MACE-MPA-0 (machine-learned potential) run on Sr3ZrHfSnO9 (space group Amm2) (remark: doubtful: the cell and its end members may not have kept one structure) finished: mixing energy relative to Sr₃ZrSn₂O₉ and Sr₃ZrHf₂O₉ in the Cmmm structure = -2.753 meV/atom